LaIrCuIn5 (Imm2)
functional: r²SCAN
states at the Fermi level: 0.39 per eV per atom

intermetallic MgZrPd6 (P4/mmm, tetragonal)
functional: r²SCAN
mean Bader charge (Mg): 1.61 e
mean Bader charge (Zr): 1.82 e
mean Bader charge (Pd): -0.57 e

Al2Br2Cl6Mn (C2/m, monoclinic)
functional: r2SCAN+U+rVV10
distance to the next valence band of its spin: 0.00 eV

strontium platinum silicide Sr2PtSi2 (C2/m, monoclinic)
functional: r²SCAN
colour CIELAB (L*): 70
colour CIELAB (a*): -6
colour CIELAB (b*): 3
colour CIELAB (C*): 7

C2GeNb4Sn (P-6m2, hexagonal)
functional: r²SCAN
absorption of a small sphere in water (400 to 700 nm): 13 μm²/μm³
absorption of a small sphere in water (700 to 1350 nm): 5.2 μm²/μm³

lithium tin vanadium oxide Li4SnVO6 (C2, monoclinic)
functional: r2SCAN+U
electron density of states mass: 7.3 m_e
effective density of conduction states at 300 K: 4.9e+20 per cm³
distance to the next conduction band of its spin: 0.11 eV
distance to the conduction bottom of the other spin: 0.69 eV
hole mass: 7.6 m_e
hole density of states mass: 7.8 m_e

CuSe2O5 (Pbcn)
functional: HSE
calculated least direct gap: 3.04 eV

intermetallic Pd2Pt3Au (C2/m, monoclinic)
functional: r²SCAN
interband ε2 (3 eV): 10
interband ε2 (5 eV): 4.5

yttrium cobalt germanide YCoGe (P4/nmm, tetragonal)
functional: r²SCAN
elastic constant (C11): 179 GPa
elastic constant (C12): 26.1 GPa
elastic constant (C13): 60.4 GPa
elastic constant (C33): 153 GPa
elastic constant (C44): 48.3 GPa
elastic constant (C66): 71.7 GPa

NaO9P3Pb (P-1, triclinic)
functional: r²SCAN
mean Bader charge (Na): 0.90 e
mean Bader charge (Pb): 1.59 e
mean Bader charge (P): 3.87 e
mean Bader charge (O): -1.57 e

lithium protactinium titanium telluride Li3PaTi2Te6 (C2/m, monoclinic)
functional: r2SCAN+rVV10
states at Fermi level with spin-orbit coupling: 0.08 per eV per atom

Ca4SbS2 (Cmcm)
functional: r2SCAN+rVV10
energy above hull: 75 meV/atom
cohesive energy: 4.35 eV/atom
density: 3.03 g/cm³
formation energy with spin-orbit coupling: -1.802 eV/atom